Simulation summary

vdW-DF2 predicts that iPrOH adsorbed on bare NiAl(110) (molecular adsorption, coverage 1.08 nm⁻²) (remark: the same calculation in r2SCAN+rVV10 missed its lab check) has an adsorption energy, defined as E(adsorbate/surface) − E(surface) − E(free adsorbate) of -0.65 eV.
RPBE//rev-vdW-DF2 predicts that the (10-11) surface of hexagonal WAl5 (space group No. 182) (outer planes as cut: Al/Al/Al/Al at depths of 0.0/0.3/0.7/1.0 Å) (remark: not checked against measurements) has a work function Φ of 4.13 eV.
RPBE on rescaled rev-vdW-DF2 geometries gives Cu substituting for one Mo atom at a depth of 4.1 Å in Si-terminated Mo3Si(110) (remark: the same calculation in rev-vdW-DF2 missed its lab check on pure metals) a Cu-for-Mo substitution energy vs. solid copper and molybdenum of 1.70 eV.
hybrid DFT (HSE06) gives a complex of the O interstitial and the F interstitial in diamond cubic Si (space group No. 227) (charge 0, spin 1/2, about Cs symmetry, nucleus: Si with 3 Si at 2.31 to 2.33 Å and 1 F at 2.40 Å, with the most spin) (remark: this charge is never the stable one) a Voronoi spin population of the atom of 0.383 electrons, a s-projected spin magnetization within the atom's PAW sphere of 0.017 electrons, a net p-electron spin within the atom's projector augmented-wave sphere of 0.134 electrons and an integrated d spin density inside the atomic PAW sphere of 0.003 electrons.
LAK + Boltzmann transport with a constant mean free path gives orthorhombic TaPt3 (space group No. 59) (r2SCAN-relaxed structure, a < c < b) (remark: not checked against measurements) a transverse ordinary magnetoresistance Δρ/ρ_0 (three-axis mean, B × mean free path = 100 T·nm) of 1.1 %, a transverse ordinary magnetoresistance Δρ/ρ_0 (three-axis mean, B × mean free path = 1000 T·nm) of 34 %, a three-axis-averaged longitudinal orbital magnetoresistance at Bλ = 100 T·nm of 0.43 % and a three-axis-averaged longitudinal orbital magnetoresistance at Bλ = 1000 T·nm of 11 %.
B3LYP-D4/C-PCM gives Nb–O bond cleavage in NbO(OH)2-ONbO(OH)2 (a cluster model of Nb2O5) by H2O2 in aqueous solution with the reagent's O–O bond left intact (3 extra explicit H2O, [etchant] = 1 M, incoming ligand coordinates to the metal first) (remark: this method missed its lab check; the metal has fewer neighbors than in many solids, so may react far more easily than its film; the metal may hold too few waters; ωB97M-V's barriers on metals are below measured ones; forms with a further bridge, which can be much lower, were left out) a Gibbs free energy increase at 25 °C between the two points that define the ωB97M-V barrier of 6.4 kJ/mol.
r2SCAN with HSE06 band edges predicts that Ga on Ta's site in B-Ta2O5 (space group C2/c) (remark: the host's gap is unsure; the carriers probably lie mostly on the host's atoms) has a (0/-1) charge transition level above the VBM of 0.85 eV, a (0/-1) charge transition level below the CBM of 3.89 eV, a (-1/-2) charge transition level above the VBM of 1.23 eV and a (-1/-2) charge transition level below the CBM of 3.51 eV.
optB88-vdW//rev-vdW-DF2 predicts that the reaction W(CH3)2* + H* → W(CH3)* + CH4* on Si-terminated tetragonal WSi2(112) (remark: this method puts whole depositions too far uphill) has a reaction energy with each species adsorbed separately of 0.22 eV.
transition-state theory on rev-vdW-DF2//r2SCAN+rVV10 gives the reaction Mo(CO)6 → Mo(CO)5* + CO at a full inhibitor layer of butyl(dimethylamino)dimethylsilane (bound by SiMe2(nBu)(NMe2) + H* → SiC6H15* + C2H7N; 2.7 per nm²) on OH-terminated amorphous Al2O3 (7.2 OH nm⁻²) (1.11 nm² surface unit cell, gas-phase pressure of 10 Pa) (remark: not checked against measurements; from a constrained structure, not a true saddle; one patch of a glass that a learned potential made; the final products' energy is unknown; the slab has a lower form; with estimated vibrations) a log10(r_net / s⁻¹) per site at 150 °C, competing reactions neglected of -67.3, a log10(r_net / s⁻¹) per site at 250 °C, competing reactions neglected of -54.5 and a log10(r_net / s⁻¹) per site at 350 °C, competing reactions neglected of -45.8.
LAK on r2SCAN geometries predicts that a Ga atom (bonded to 4 O; 2.38 Å from the defect) at an O vacancy holding two H (charge +2; as one H on metal and a hydroxyl; the missing O was bonded to 1 Ga and 2 Zn; nearest metals Ga at 2.1 Å, Zn at 2.2 Å, Zn at 2.5 Å, Zn at 3.3 Å and Ga at 3.9 Å) in amorphous InGaZnO4 of low density (5.53 g/cm³) (remark: such values missed their lab check; a learned potential made the glass; the sign means little, as η is near 1) has a C_Q (e²qQ/h) of ⁷¹Ga of 11.5 MHz.
PBE0-D3(BJ)//ωB97X-D3(BJ) predicts that the gas-phase dissociative ionization e⁻ + SiH(SiH3)2 → Si(SiH3)2 + H⁺ + 2 e⁻ (remark: not checked against measurements) has a 0 K thermochemical threshold energy of 16.77 eV.
DFT (r2SCAN) gives Pca2₁ Hf0.5Zr0.5O2 with Y on 6.25% and Ta on 6.25% of the cation sites ((001) film, equibiaxial strain -2%, one SQS realization, cell contents Hf14Zr14Y2Ta2O64) (remark: not checked against measurements) a computed bandgap energy (counting any defect levels) of 4.20 eV.
transition-state theory on r2SCAN+rVV10 predicts that the reaction O-H* + Ru(tmm)(CO)3 → O-Ru(CO)3(tmm·H)* (Ru(tmm)(CO)3 = tricarbonyl(trimethylenemethane)ruthenium) on amorphous Si2N2O with 1.7 NH2, 3.4 OH and 3.4 NH per nm² (1.18 nm² cell, gas at 10 Pa) (remark: this method missed its lab check on sticking probabilities; its edge-sharing tetrahedra may be unusually reactive; one patch of a glass that a learned potential made; the product can fall back, so it assumes a further step that takes 1 s; the slab has a lower form) has a log10(r_net / s⁻¹) per site at 150 °C, competing reactions neglected of -8.3, a log10(r_net / s⁻¹) per site at 250 °C, competing reactions neglected of -9.4, a log10(r_net / s⁻¹) per site at 350 °C, competing reactions neglected of -10.1 and a log10(r_net / s⁻¹) per site at 450 °C, competing reactions neglected of -10.6.
r2SCAN + transition-state theory predicts that oxygen vacancy (V_O) in amorphous indium gallium zinc oxide with In:Ga:Zn = 3:2:1 (sample mean) (remark: a learned potential made the glass; not checked against measurements) has an activation energy of the defect's diffusivity at charge +2, 100 to 400 °C of 1.20 eV.
DFT (PBEsol) predicts that a kink in the B step (close-packed, with a triangular microfacet) on the (111) surface of Pt (space group Fm-3m) (unreconstructed, from the vicinal (17 19 9) surface with kinks 12.5 Å apart and terraces 8.0 Å wide, mean over the Pt atoms with 7 neighbours within 3.32 Å) has an atomic shift from the bulk-truncated position perpendicular to the vicinal plane (positive toward the vacuum) of -0.19 Å, a mean bond strain with respect to the bulk crystal of -2.7 % and a centre of gravity of the occupied d states referenced to the Fermi energy of -2.69 eV.
rev-vdW-DF2 gives the dissociation of Mo(acac)2* into Mo(CH3C(O)CC(CH3)O)(acac)* and H* on the Mo(110) surface (acac: acetylacetonate) a C-H bond length in the transition state (breaking bond) of 1.55 Å, a rigid-slab imaginary frequency at the first-order saddle point, given as a positive number of 1107 cm-1, a q_Bader(ads) at the TS of -2.26 e and a zero-point energy contribution to the forward activation barrier of -0.14 eV.
transition-state theory on r2SCAN+rVV10 predicts that the reaction Si(nBu)(OH)3 → Si(nBu)(OH)2* + OH* (Si(nBu)(OH)3 = butyltrihydroxysilane) on amorphous HfO2 with 6.7 OH per nm² (1.19 nm² cell, gas at 10 Pa) (remark: this method missed its lab check on sticking probabilities; one patch of a glass that a learned potential made; other bonds change too; the product can fall back, so it assumes a further step that takes 1 s; with estimated vibrations) has a log10(r_net / s⁻¹) per site at 150 °C, competing reactions neglected of -8.5, a log10(r_net / s⁻¹) per site at 250 °C, competing reactions neglected of -6.9, a log10(r_net / s⁻¹) per site at 350 °C, competing reactions neglected of -6.9 and a log10(r_net / s⁻¹) per site at 450 °C, competing reactions neglected of -8.2.
PBE0-D3(BJ)//ωB97X-D3(BJ) predicts that the gas-phase ion-pair formation e⁻ + GaH(NEtMe) → Ga(NEtMe)⁺ + H⁻ + e⁻ (remark: not checked against measurements) has a 0 K thermochemical threshold energy of 7.91 eV.
a collision-limit estimate on CCSD(T)//PBE0-D3(BJ) predicts that the gas-phase reaction AlMeCl2(NCMe) → AlMeCl2 + MeCN (NCMe: acetonitrile) (remark: not checked against measurements) has an upper-limit estimate of log10(k_∞ / s⁻¹) at T = 200 °C of 6.3, an upper-limit estimate of log10(k_∞ / s⁻¹) at T = 300 °C of 8.2 and an upper-limit estimate of log10(k_∞ / s⁻¹) at T = 400 °C of 9.5.
DFT (r2SCAN) gives a Tc-on-Si substitution in beta-Si3N4 (in the q = -1 charge state) (remark: such values missed their lab check) an initial-state N 1s core-level shift ΔE_B with respect to the perfect crystal for the atom at 1.9 Å from the defect centre of -0.61 eV, a ΔE_B(N 1s) relative to the perfect crystal (initial state, mean of 2 atoms 2.0 Å from the defect centre) of -1.32 eV, an initial-state N 1s core-level shift ΔE_B with respect to the perfect crystal for the atom at 2.1 Å from the defect centre of -1.15 eV, an initial-state N 1s core-level shift ΔE_B with respect to the perfect crystal for the atom at 2.6 Å from the defect centre of 0.24 eV, an initial-state N 1s core-level binding-energy shift relative to the perfect crystal (single atom 3.3 Å from the defect center, lower value of the 2 inequivalent sites at that distance) of -0.51 eV and a mean N 1s BE shift vs. defect-free bulk in the initial-state approximation (2 atoms 3.3 Å from the defect centre, higher-valued of 2 groups at this distance) of -0.30 eV.
rev-vdW-DF2//r2SCAN+rVV10 predicts that the reaction Ru(dmbd)(CO)3 → Ru(dmbd)(CO)2* + CO* (Ru(dmbd)(CO)3 = tricarbonyl(2,3-dimethylbutadiene)ruthenium) at a full inhibitor layer of butylphosphonic acid (bound by BuPO3H2 → PC4H10O3* + ½ H2; 5.7 per nm²) on clean Ru(0001) surface (simulation cell cross-section 1.57 nm²) (remark: not checked against measurements; a surface atom is drawn up, over an unknown barrier; includes a rearrangement of the surface; other bonds change too; the reference layer relaxed to a lower form; the top may be a constrained point on the way into the layer) has a ΔE_TS (vs. separated reactants) of 5.52 eV.
DFT (LDA) predicts that wurtzite AlN with In on 8.33% of the cation sites, with the dopants confined to every second basal plane (stress-free, Al44In4N48 cell) (remark: the same calculation in r2SCAN+rVV10 missed its lab check) has a basal-plane high-frequency permittivity ε_∞,11, 3 ∥ c of 4.66 and an electronic dielectric constant along [0001] of 4.88.
PBE0-D3(BJ)//ωB97X-D3(BJ) predicts that the process SiHFClI(g) + e⁻ → SiFClI(g) + H⁺(g) + 2e⁻ (remark: not checked against measurements) has a 0 K thermochemical threshold energy of 17.28 eV.
ωB97X-D3(BJ) predicts that gaseous MgCl(OiPr) (name: chloro(isopropoxo)magnesium) has a Hirshfeld charge of the magnesium atom of 0.74 e, a Hirshfeld charge of the chlorine atom of -0.37 e and a net Hirshfeld charge on the OiPr ligand of -0.38 e.